First-principles data

| compound | symmetry | case | theory | remark | result |
|---|---|---|---|---|---|
| monoclinic InGaZnO4 | P2/m, monoclinic | Ag substitutional on Ga (Ag_Ga), Ga and Zn ordered in rows, charge -1, spin 1/2, about Cs symmetry, nucleus: Ga with 5 O at 1.90 to 1.97 Å, 3.08 Å from the atom with the most spin | hybrid DFT (HSE06) | - | ⁶⁹Ga quadrupole coupling constant -10.8 MHz; η 0.68; net spin within the atom's Voronoi cell -0.002 electrons; l = 0 projected spin population in the atom's PAW sphere -0.002 electrons; net p-electron spin within the atom's projector augmented-wave sphere -0.001 electrons |
| beta-Ga2O3 | - | Ga self-interstitial (Ga_i), charge +2, spin 1/2, about Cs symmetry, nucleus: Ga with 4 O at 1.86 to 2.00 Å and 1 Ga at 2.49 Å, part of the defect, 2.49 Å from the atom with the most spin | hybrid DFT (HSE06) | this charge is never the stable one | ⁶⁹Ga quadrupole coupling constant -21.0 MHz; η 0.50; net spin within the atom's Voronoi cell 0.175 electrons; l = 0 projected spin population in the atom's PAW sphere 0.047 electrons; net p-electron spin within the atom's projector augmented-wave sphere 0.052 electrons; Nd↑ − Nd↓ in the atom's PAW sphere 0.029 electrons |
| hexagonal GaN | - | N antisite on the Ga site (N_Ga), charge -1, spin 1/2, about Cs symmetry, nucleus: Ga with 4 N at 1.93 to 2.14 Å, 3.08 Å from the atom with the most spin, mean of 2 alike | r²SCAN on HSE06 geometries | - | ⁶⁹Ga quadrupole coupling constant 23.6 MHz; net spin within the atom's Voronoi cell 0.005 electrons |